DLPNO-CCSD(T)/CBS//B3LYP-D4 plus ωB97M-V/SMD solvation gives Si–O bond cleavage in Si(OH)2F-OSiH3 (a cluster model of SiO2) by HF2⁻ in aqueous solution (2 additional explicit water molecules, 1 M etchant, associative mechanism) (remark: this method missed its lab check; no saddle was found, so a constrained structure stands in for it) a relative Gibbs energy of TS3 (Si-O scission, 25 °C, separated reactants = 0) of 32.6 kJ/mol.
DD-PBE0 on HSE06 geometries predicts that the (Al_Sn–Al_Sn) defect complex in rutile tin dioxide (charge -1, spin 1/2, about Cs symmetry, nucleus: Sn with 6 O at 2.06 to 2.09 Å, 4.67 Å from the atom with the most spin) has a site spin magnetisation (Voronoi-cell integration) of -0.001 electrons.